DFT results

## germanium dioxide (I4/m)
r2SCAN results
net moment: 0.00 μB per atom